Simulation summary

When Ru(c-C(CHCH3)CHCHCHCHCH)* → Ru* + c-C(CHCH3)CHCHCHCHCH* on Ru(0001) is calculated with harmonic transition-state theory on r²SCAN+rVV10//rev-vdW-DF2 (remark: the same calculation in rev-vdW-DF2 missed its lab check on barriers), the 200 °C forward rate constant, log10(k/s⁻¹) is 8.1, the 300 °C forward rate constant, log10(k/s⁻¹) is 8.8, the 400 °C forward rate constant, log10(k/s⁻¹) is 9.4 and the log10(k_rev/s⁻¹) at 300 °C, per site at unit coverages is 5.4.
When HCl* → Cl* + H* on Cl-precovered Mo(321) (9.0 Cl atoms/nm²) (1.11 nm² cell) is calculated with harmonic transition-state theory on rev-vdW-DF2 (remark: this method missed its lab check on clean surfaces' barriers; the layer rearranges into a higher form than its reference, and a lower one may exist; the saddle is mainly another motion than the bond's breaking), the 200 °C forward rate constant, log10(k/s⁻¹) is 6.4, the 300 °C forward rate constant, log10(k/s⁻¹) is 7.4, the 400 °C forward rate constant, log10(k/s⁻¹) is 8.2, the log10(k_rev/s⁻¹) at 300 °C, per site at unit coverages is -1.7 and the log10(s_r) at 300 °C, with s_r the reactive sticking coefficient without blocking by the layer is -5.0.